Calculated properties

[Ce(C5H7O2)(OH)(H2O)5]⁺(aq), dodecahedral, doublet, ligand bound by 2 carbonyl O; ligand, in any protonation state: acetylacetonate by B3LYP-D4/C-PCM with no outer waters => maximum harmonic vibrational wavenumber 3866 1/cm
non-crystalline InGaZnO4 formed by cooling at 270 kelvin per picosecond, O atom (of a hydroxyl; neighbours Zn at 2.06 Å (which has 4 O), In at 2.11 Å (5 O), Zn at 2.26 Å (5 O); H at 0.978 Å; 0.98 Å from the defect) at interstitial H (charge +1; as a hydroxyl; nearest metals Zn at 2.2 Å, Ga at 2.4 Å, Zn at 2.6 Å, Zn at 2.7 Å and In at 2.7 Å) by HSE06 ΔSCF on r2SCAN geometries (remark: a learned potential made the glass; without the cell's charged background, about 0.2 eV higher per unit of positive charge) => O 1s core-level binding energy shift relative to the O average in the defect-free film 1.26 eV
atomic F adsorbed on a free sheet of graphene, coverage 0.77 per nm² by rev-vdW-DF2//r2SCAN+rVV10 (remark: not checked against measurements) => E_ads (negative for stable adsorption) -1.88 eV, ΔE_ads relative to ½ F2(g) -0.70 eV
amorphous In-Ga-Zn-O (In:Ga:Zn = 2:3:1), Zn atom (bonded to 4 O; 3.61 Å from the defect) at an O vacancy (charge 0; the missing O was bonded to 1 In and 2 Ga; nearest metals In at 1.4 Å, Ga at 2.0 Å, Ga at 2.5 Å, Zn at 3.5 Å and Ga at 3.5 Å) by LAK on r2SCAN geometries (remark: such values missed their lab check; a learned potential made the glass) => ⁶⁷Zn NMR quadrupolar coupling parameter C_Q -23.1 MHz
Ne–Cu pair (neutral atoms, isolated), lowest-energy electronic solution found, head-on encounter, energy as ECM by scalar-relativistic MP2 (remark: not checked against measurements) => apsis of the collision at 1 eV 1.857 Å, apsis of the collision at 3 eV 1.545 Å, apsis of the collision at 30 eV 1.078 Å, apsis of the collision at 100 eV 0.836 Å, apsis of the collision at 300 eV 0.610 Å, apsis of the collision at 1000 eV 0.4128 Å
wurtzite ZnO alloyed with Cd at 41.7% of the cation sites, no applied stress, one quasirandom Zn28Cd20O48 supercell, single-domain homogeneous reversal by way of the h-BN-type structure by r2SCAN+rVV10 => mean displacement of the anion sublattice relative to the cation sublattice 1.261 Å, effective anion charge averaged over the switching path -2.00 e
amorphous SiO2 with 4.1 OH per nm², reaction [C2H3O2]* + Ru(acac)2(CO)2 → [C2H3O2]Ru(acac)2(CO)* + CO (Ru(acac)2(CO)2 = bis(acetylacetonato)dicarbonylruthenium) at a full inhibitor layer of acetic acid (bound by AcOH + OH* → C2H3O2* + H2O; 3.4 per nm²), 1.45 nm² cell, gas at 10 Pa by transition-state theory on optB88-vdW//r2SCAN+rVV10 (remark: not checked against measurements; an unconfirmed saddle; crowded by its periodic images; one patch of a glass that a learned potential made; the separated products may be too high; the slab has a lower form; with estimated vibrations) => log10 of the net rate per site in s⁻¹ at 150 °C, ignoring competing reactions -17.2, log10 of the net rate per site in s⁻¹ at 250 °C, ignoring competing reactions -14.0, log10 of the net rate per site in s⁻¹ at 350 °C, ignoring competing reactions -12.4
monoclinic HfO2 (P21/c), As on O's site, on the O site with 4 Hf neighbours at a mean 2.20 Å, net spin 0 μB at charge +5 and 1 μB at charge +4, in a metastable form at charge +5 by DD-r2SCAN (remark: it has rearranged away from the named sites; one charge is never the lowest (negative U); an unsure charge correction; such values missed their lab check) => emission FWHM at 0 K for electron capture in charge state +5 0.57 eV
clean (10-10) facet of Ru, reaction BuSH → C4H9S* + H* (by C-H scission; BuSH = butanethiol), 0.92 nm² supercell by rev-vdW-DF2//r2SCAN+rVV10 (remark: not checked against measurements; its electronic state is in doubt; r2SCAN+rVV10's magnetism here may be an artefact) => reaction energy from the separated reactants to the adsorbed products -2.21 eV
4H-SiC (P6_3mc), Nb(C), 4H structure, niobium relaxes away from the quasi-cubic carbon site, net charge +1, 1 × 10^20 defects/cm^3, ignoring scattering by free carriers by r2SCAN + T-matrix and Boltzmann transport (remark: this method missed its lab check on dopants that give free carriers; the defect's scattering is probably a little low) => defect contribution to the mean phonon scattering rate at 2 THz 1.2 ns⁻¹, defect contribution to the mean phonon scattering rate at 3 THz 13 ns⁻¹, defect contribution to the mean phonon scattering rate at 4 THz 270 ns⁻¹, defect contribution to the mean phonon scattering rate at 6 THz 250 ns⁻¹, defect contribution to the mean phonon scattering rate at 8 THz 220 ns⁻¹, defect contribution to the mean phonon scattering rate at 12 THz 220 ns⁻¹
Ti2N (P4_2/mnm), C(i), most stable configuration, C chemical potential from CH4 (reactant) and H2 (product) by PBEsol on rescaled r2SCAN geometries (remark: not checked against measurements; the lowest interstitial has a host atom off its site, which may take a high barrier to reach; in the undisturbed crystal it would dissolve less, bind to vacancies much more strongly and perhaps move faster) => solution energy without ZPE correction 0.87 eV, energy of dissolution (r2SCAN ZPVE included) 0.33 eV
P–Tl pair (neutral atoms, isolated), lowest-energy electronic solution found, head-on encounter, energy as ECM by scalar-relativistic PBE0 (remark: not checked against measurements) => apsis of the collision at 300 eV 0.839 Å, apsis of the collision at 1000 eV 0.599 Å, apsis of the collision at 3000 eV 0.4176 Å